With PBEsol, we obtain for hexagonal intermetallic YNi2In (P63/mmc) a formation energy from the elements of -0.41 eV per atom.
With BEEF-vdW, we obtain for trigonal SrSiV2O8 (P-3) (remark: doubtful: it includes the strain energy of another functional's geometry) a formation energy from the elements of -2.64 eV per atom.